{"compound": "clean, distorted cubic TaN(100) surface", "system": "surface Ta atom (bonded to 5 N, and to O of the adsorbate; 0.6 Å below the adsorbate-free surface's top heavy atom) beside intact adsorbed SiMe3(OMe), adsorbed at an areal density of 0.65/nm²", "method": "r²SCAN on r²SCAN+rVV10 geometries", "remark": "the thin slab distorts; the surface is metastable, as it has a lower form; at best metastable, as a reacted form is lower", "net Bader charge of the tantalum atom in the ground state [e]": 1.92, "Bader charge on core-ionised Ta, counting the hole's positive charge [e]": 1.42}
{"compound": "bare (110)-oriented tantalum surface", "system": "surface Ta atom (bonded to 10 Ta, and to 2 C and O of the adsorbate; level with the adsorbate-free surface's top heavy atom) beside the adsorbed product of the step W(CO)5* → W(CO)4* + CO* (earlier: W(CO)6 dissociates at its bond to CO), adsorbed at an areal density of 0.81/nm²", "method": "r²SCAN on r²SCAN+rVV10 geometries", "remark": "the product may have lower forms", "net Bader charge of the tantalum atom in the ground state [e]": 0.69, "Bader charge on core-ionised Ta, counting the hole's positive charge [e]": 0.00}
{"compound": "single interstitial Ta atom in a-In₂O₃", "system": "charge state q = +5, lowest-energy site per supercell, averaged over supercells", "method": "r2SCAN meta-GGA", "remark": "a learned potential made the glass", "Bader charge on the Ta atom [e]": 3.01, "N↑ − N↓ [Bohr magnetons]": 0.0}
{"compound": "amorphous Ta₂O₅ bearing 4.7 OH groups per square nanometer", "system": "surface Ta atom (bonded to 5 O, and to Cl of the adsorbate; 1.9 Å below the adsorbate-free surface's top heavy atom) beside intact adsorbed HfCl4, adsorbed at an areal density of 0.79/nm²", "method": "r²SCAN on r²SCAN+rVV10 geometries", "remark": "one small patch, and a learned potential made the glass; the surface is metastable, as it has a lower form", "net Bader charge of the tantalum atom in the ground state [e]": 2.90, "Bader charge on core-ionised Ta, counting the hole's positive charge [e]": 2.77}
{"compound": "Rh", "space_group": "Fm-3m", "system": "cleavage through a sheet of Ta on Rh sites in the (111) plane, 4.0 Ta per nm² or 1 per 4 primitive cells of the plane, neutral cell, cut between atomic planes 2.19 Å apart, with Ta on the relaxed surface after cleaving", "method": "r2SCAN meta-GGA", "remark": "r2SCAN probably overstates the clean faces' magnetism", "Bader charge on Ta [e]": 1.43, "closest Ta-Rh contact [angstrom]": 2.625, "height h_Ta above the highest host surface atom [angstrom]": -0.05}
{"compound": "titanium disilicide", "space_group": "Fddd", "system": "added Ta atom, kick-out configuration on an Ti site", "method": "r2SCAN meta-GGA", "Bader charge on Ta [e]": 0.90, "μ(Ta) [Bohr magnetons]": 0, "Ω_rel [Å3]": 23.8, "closest Ta-Si contact [angstrom]": 2.57, "closest Ta-Ti contact [angstrom]": 3.18}
{"compound": "hydroxylated monoclinic HfO2(-111), with 2.3 terminal OH and 2.3 bridging OH per nm²", "system": "Ta atom (in C8H20N2OTa; bonded to 2 N and O, and to 2 O of the surface) of the adsorbed product of the step O-Ta(NtBu)(NEt2)2* + H2O → O-Ta(NtBu)(NEt2)(OH)* + HNEt2 (earlier: Ta(NtBu)(NEt2)3 binds at O-H and loses NEt2 as HNEt2), coverage 0.76 per nm²", "method": "r²SCAN on r²SCAN+rVV10 geometries", "remark": "the product may have lower forms", "net Bader charge of the tantalum atom in the ground state [e]": 2.65, "Bader charge on core-ionised Ta, counting the hole's positive charge [e]": 2.44, "gain in QTAIM electron population of the adsorbate due to the core hole (exaggerates the charge transfer)": 0.48}
{"compound": "surface-hydroxylated m-ZrO₂(001) (7.5 OH_br/nm²)", "system": "Ta atom (in C8H24N4Ta; bonded to 4 N, and to 2 O of the surface) of the adsorbed product of the step O-H* + Ta(NMe2)5 → O-Ta(NMe2)4* + HNMe2, adsorbed at an areal density of 0.93/nm²", "method": "r²SCAN on r²SCAN+rVV10 geometries", "remark": "the product may have lower forms", "net Bader charge of the tantalum atom in the ground state [e]": 2.69, "Bader charge on core-ionised Ta, counting the hole's positive charge [e]": 2.41, "gain in QTAIM electron population of the adsorbate due to the core hole (exaggerates the charge transfer)": 0.36}
{"compound": "RhAl", "space_group": "Pm-3m", "system": "Ta on Al's site", "method": "r2SCAN meta-GGA", "Bader charge on Ta [e]": 1.52, "μ(Ta) [Bohr magnetons]": 0, "Ω_rel [Å3]": 7.6, "closest Ta-Rh contact [angstrom]": 2.61, "closest Ta-Al contact [angstrom]": 3.01}